AgAu4Bi in F-43m, No. 216 by DFT-r2SCAN => smallest gold–gold separation d_min 2.77 Å, closest Ag–Au contact distance 3.26 Å, closest Au–Bi contact distance 3.26 Å
PbV6O11 in Cc, No. 9 by r2SCAN+U => average partial charge on lead by Bader partitioning 1.44 e, average partial charge on vanadium by Bader partitioning 2.03 e, average partial charge on oxygen by Bader partitioning -1.24 e
LaMg2Bi2 in P-3m1, No. 164 by r2SCAN+rVV10 => ħω_p 3.23 eV, Fermi-surface rms average of vF 4.97 ×10⁵ m/s, bulk resistivity × electron mean free path 25.0 ×10⁻¹⁶ Ω m², minimum plasma frequency 1.15 eV, maximum plasma frequency 3.87 eV, product of bulk resistivity and mean free path (ρ0λ) along the optimal axis 17.5 ×10⁻¹⁶ Ω m²
Tl3Cr2PaS6 in C2/m, No. 12 by DFT-r2SCAN => formation enthalpy -1.04 eV atom⁻¹